- ZnSiSb2 [I-42d]: strained cells' levels (r2SCAN, without spin-orbit coupling) electron deformation potential 3.3 eV
- ScWN3 [R3c]: r2SCAN formation enthalpy -1.10 eV atom⁻¹
- ordered Ga0.5Al0.5Sb [P-4m2]: Boltzmann equation in r2SCAN off-diagonal fraction κ_OD/κ_L at 300 K (BTE, r2SCAN) 0.07 %, lattice thermal conductivity anisotropy ratio κ_max/κ_min at 300 K (BTE, r2SCAN) 1.12, minimum principal component of κ_ph(300 K) from the BTE at the r²SCAN level 40.40 W/m-K, r2SCAN Boltzmann-equation mean phonon linewidth relative to frequency at 300 K 0.41 %, κ_l,avg at T = 300 K (r²SCAN) 43.6 W/m-K
- Sc4AsTe3 [P63/mmc], gap: HSE06: Meep, on r2SCAN+rVV10 mask-induced best-focus difference between two pitches 5.7 nm, contrast of the reticle's dense line/space pattern 95.8 %